Simulation summary

Formula & Symmetry & System & lab value & Theory & Remark & Result \\
\hline
ordered In$_{0.5}$Ga$_{0.25}$Al$_{0.25}$As & Amm2 & - & - & r2SCAN+D4 & doubtful: it includes the strain energy of another functional's geometry & E$_{form}$ -0.4 eV per atom \\
Ni$_2$BaSi$_2$N & I4/mmm & - & - & HSE06 & - & atomic volume 15 Å^3/atom \\
magnesium yttrium gallium silicide Mg$_2$Y$_6$Ga$_3$Si & I4mm & - & - & PBEsol & without LO-TO splitting & highest optical phonon frequency at Γ 236 1/cm \\
ordered HgSn$_{0.5}$Si$_{0.5}$As$_2$ & I$\bar{4}$ & -1% biaxial strain parallel to (001) & - & SG4 & - & total energy per atom referenced to zero strain 1.177 meV atom⁻¹; average in-plane normal stress (+ tensile, − compressive) -0.705 GPa \\
cassiterite (tin dioxide) & - & sheared by +1.2% between the [001] and [110] axes & unstrained SnO2 (P42/mnm): band gap 3.6 eV (bulk) & HISS & - & calculated minimum direct band gap 4.387 eV; total energy per atom referenced to zero strain 0.592 meV atom⁻¹; shear stress τ 1.344 GPa \\
rock-salt CaSe & Fm-3m & +0.5% uniaxial strain along [111] & - & PET-OMat-S (machine-learned potential) & - & total energy per atom referenced to zero strain 0.139 meV atom⁻¹; uniaxial stress σ (positive in tension) 0.341 GPa \\
GaB2N2P & I-4m2 & - & - & HSE06@PBE & - & calculated minimum direct band gap 1.885 eV \\
magnesium yttrium scandium arsenide MgY$_2$ScAs & P4/mmm & - & - & LDA & - & atomic volume 28 Å^3/atom \\
ordered Cs$_{1.5}$Rb$_{0.5}$Te & P$\bar{4}$m2 & -1.5% biaxial strain parallel to (001) & - & r2SCAN+D3(BJ) & - & min. optical phonon freq. at Γ (imag. as negative) 36.10 1/cm; average high-frequency dielectric constant 3.322; static refractive index n(0) averaged over directions 1.823; extraordinary minus ordinary refractive index 0.008 \\
Zr-Rh compound ZrRh$_3$ & Pm$\bar{3}$m & at the lattice parameters of TiRh$_3$ & - & vdW-DF3-opt2 & - & electronic DOS in a window of about ±0.2 eV centered on the Fermi energy 0.793 states/eV per atom; ⟨v$_F$⟩ 4.832 10⁵ m/s \\
MgCaAsH & P4/nmm & - & - & TPSSh & - & calculated minimum direct band gap 1.875 eV \\
francium silver bismuth chloride Fr$_2$AgBiCl$_6$ & Fm$\bar{3}$m & - & - & PBEsol & - & average high-frequency dielectric constant 4.552; static refractive index n(0) averaged over directions 2.133; extraordinary minus ordinary refractive index 0.000 \\